compound, system, functional, remark, activation barrier (from the adsorbed state) [eV], transition-state energy (relative to the separated reactants) [eV], reverse barrier (from the adsorbed products) [eV], "overall barrier (largest rise from any state to a later one, desorption included) [eV]"
Ge(111) surface with each topmost Ge atom bonded to one H atom, "etch step (*Ge)SiCl3 + H2O(g) → *GeH + SiCl3(OH)(g) (H2O breaking the last Si-Ge back bond), 1.25 nm² surface cell", HSE06-D3(BJ)//r²SCAN+rVV10 with a ωB97M-V cluster correction, r2SCAN+rVV10 missed its lab check on barriers, 1.77, 1.59, 2.33, 1.77
a-SiO₂ slab with a surface OH concentration of 4.1 per nm², "reaction O-H* + SiH3Cl → O-SiH3* + HCl (first ligand exchange), 1.45 nm² supercell", HSE06-D3(BJ)//r²SCAN+rVV10, r2SCAN+rVV10 missed its lab check on barriers; one patch of a glass that a learned potential made, 1.09, 0.45, 0.99, 1.09